Simulation summary

* Si(100)-(2×1):F with one F on each dimer atom, etch step (*Si)GeF3 + HF(g) → *SiH + GeF4(g) (HF breaking the last Ge-Si back bond; once the site has reacted with 2 F2; Ge in place of the reacting Si atom), 1.18 nm² slab cell: HSE06-D3(BJ)//r²SCAN+rVV10 (remark: not checked against measurements) adsorption energy before reaction (negative if bound) -0.29 eV, reaction energy (from the separated reactants to the separated products) 0.09 eV, reaction energy (from the separated reactants to the adsorbed products, before desorption) -0.32 eV, desorption energy of the gaseous product 0.41 eV